formula & functional & remark & activation barrier from reactants adsorbed at infinite separation [eV] \\
\hline
surface reaction CH$_2$C(O)O(ads) + O(ads) → CHC(O)O(ads) + OH(ads) on Mo(321) & optB88-vdW//rev-vdW-DF2 & the same calculation in rev-vdW-DF2 missed its lab check & 1.30 \\